Computed values

formula & system & functional & remark & s-orbital spin population in the atom's PAW sphere [electrons] & spin-up minus spin-down p occupancy of the atom's PAW sphere [electrons] & d-projected spin population within the atomic PAW sphere [electrons] \\
\hline
non-crystalline InGaZnO4 & Ga atom (neighbours O at 1.83, 1.85 and 1.89 Å; nearest metal Ga at 3.10 Å; 2.04 Å from the defect) with the most spin in its sphere at an O vacancy (charge +1; the missing O was bonded to 1 In and 3 Ga; nearest metals Ga at 2.0 Å, Ga at 2.3 Å, Ga at 2.4 Å, In at 2.5 Å and Ga at 3.7 Å) & LAK on r2SCAN geometries & a learned potential made the glass; it may ionize in a larger cell; this form is never the stable one in HSE06 & 0.125 & 0.101 & 0.002 \\